DFT (r2SCAN) run on HfPtPd2(001) (space group Cmcm), 9.2 Å thick film finished: density of states within about 0.2 eV of the Fermi energy = 0.308 states/eV per atom
PET-OMAD-S (machine-learned potential) run on CdHg4Se3Te2 (space group Cm), neutral Vac_Te (next to 2 Cd and 2 Hg), 30-atom host supercell, chemical potentials taken from the elemental phases finished: E_f = 1.45 eV
N12 run on Cd3Zn3Se5Te (space group Cm), neutral Vac_Se (site 5 of 5), 36-atom host supercell, chemical potentials taken from the elemental phases (remark: doubtful: it includes the strain energy of another functional's geometry) finished: E_f = 2.50 eV
r²SCAN+SOC run on YSc4(110) (space group I4/mmm), 4.7 Å thick film finished: density of states within about 0.2 eV of the Fermi energy = 2.979 states/eV per atom
DFT (r2SCAN) run on HgZn7S8 (space group Cm), neutral H_i, supercell size: 32 atoms finished: largest displacement of a host atom = 0.402 Å
DFT (r2SCAN) run on YRuAl11 (space group C2/m), Sr_Y, 1 of 4 replaced finished: substitutional energy = 0.70 eV
hybrid DFT (HSE06) run on SrCa3Sn4O12 (space group Pm), neutral Vac_O (site 3 of 8), supercell size: 40 atoms finished: theoretical widest band gap in the vicinity of the Fermi level = 1.997 eV, theoretical E_gap (HOMO-LUMO) = 1.997 eV
r²SCAN+SOC run on NbSiSb(101) (space group P4/nmm), 13.3 Å thick film finished: E_vac − E_F = 4.79 eV
hybrid DFT (HSE06) run on HfWTi2O8 (space group P-4m2), Mo_W, 1 of 4 replaced (remark: doubtful) finished: substitutional energy = -0.81 eV
r²SCAN+SOC run on IrIn6 (space group P4/mmm), Ge substituting for In (site 1 of 3), 1 in 24 (remark: doubtful: it includes the strain energy of another functional's geometry) finished: substitutional energy = 0.29 eV
sX-LDA run on Ba2HfS2Se2 (space group I4/mmm), (001) surface, 16.2 Å film finished: theoretical band gap = 0.96 eV
SevenNet-0 (machine-learned potential) run on Ga3Al2NP4 (space group Cm) finished: bulk elastic modulus = 77 GPa
hybrid DFT (HSE06) run on KBrF6 (space group R-3m), (11-20) surface, 3.8 Å film finished: surface energy σ = 0.07 J/m2
DFT-PBEsol run on Ag5Al7 (space group P2/m), neutral Ag_Al (next to 2 Ag and 10 Al), Al-rich case, periodic cell with 24 atoms (remark: doubtful) finished: E_f = 0.03 eV
DFT-PBEsol run on FeCu2Al4 (space group I4/mmm) finished: theoretical band gap = 0.00 eV
PET-OMat-S (machine-learned potential) run on L12 TaRh3 (space group Pm-3m), Mo substituting for Ta, 1 in 8 finished: substitutional energy = 1.61 eV